Q: What does HSE give for MgAgAsS₃ [P2₁3]?
A: The calculated minimum direct energy gap is 3.07 eV.

Task: estimate the HSE result for Cd₂MgTe₃ [Cc].
Answer: calculated minimum direct energy gap 2.15 eV

Q: What does HSE give for Nb₂MnCo₂NiO₉ [P3̄]?
A: The calculated minimum direct energy gap is 2.91 eV.

Q: What does HSE give for Cu₂AsPS₄ [Pmn2₁]?
A: The calculated minimum direct energy gap is 1.01 eV.

Q: What does HSE give for ScMgLaSrLi₂N₄ [P2₁]?
A: The calculated minimum direct energy gap is 2.85 eV and the calculated SOC-corrected band gap is 2.65 eV.

Task: estimate the HSE result for Ga₃CuSe₅ [P1].
Answer: calculated minimum direct energy gap 1.87 eV and calculated SOC-corrected band gap 1.80 eV
In experiments on Ga3CuSe5 (phase not stated), the band gap is 1.83 eV (298 K).

Task: estimate the HSE result for La2ScGaO6 [P21/c].
Answer: calculated minimum direct energy gap 5.92 eV and calculated SOC-corrected band gap 5.91 eV

Task: estimate the HSE result for HgAs₂O₆ [P3̄1m].
Answer: calculated minimum direct energy gap 3.44 eV and calculated SOC-corrected band gap 2.54 eV

Q: What does HSE give for BeMgC [P4/nmm]?
A: The calculated minimum direct energy gap is 2.62 eV.

Q: What does HSE give for GdBaO₂F [Imma]?
A: The calculated minimum direct energy gap is 5.16 eV.

Q: What does HSE give for InSmSrSeS₃ [Pnma] (remark: 4f levels left out)?
A: The calculated minimum direct energy gap is 2.54 eV and the calculated SOC-corrected band gap is 2.35 eV.

Q: What does HSE give for MnMgO₃ [R3̄]?
A: The calculated minimum direct energy gap is 4.31 eV, the ρ_calc is 4.41 g/cc and the signed distance to the hull of all other phases (positive above) is 3 meV/atom.